trigonal Br4Sb4SeTe3 (P3m1)
functional: SCAN+rVV10
mixing enthalpy with respect to P3m1 SbTeBr and P3m1 SbSeBr: 3.410 meV per atom

monoclinic Br2Sb2SeTe (Pm)
functional: RPA@r²SCAN
mixing enthalpy with respect to P3m1 SbTeBr and P3m1 SbSeBr: -1.043 meV per atom